## O-precovered Ru(0001) (0.25 ML, hcp sites, 2×2), C atom (bonded to 3 H and C; one of 4 alike) of intact adsorbed SiH3(NiPr2), surface concentration Γ = 0.99 nm⁻²
PBEsol ΔSCF on r2SCAN+rVV10 geometries results
remark: not checked against measurements; at best metastable, as a reacted form is lower; the hole is probably overscreened in this small cell
work-function-corrected C 1s BE shift (adsorbate-free surface Φ added) relative to C bonded to 3 H and C in gas-phase SiH3(NiPr2): -0.74 eV